Computed values

HfWC (hafnium tungsten carbide) (P3m1, No. 156), neutral vacant C site (Va_C), 27-atom cell
functional: r2SCAN
average displacement of first-nearest-neighbor atoms away from the defect site: 0.034 Å
largest displacement of a host atom: 0.073 Å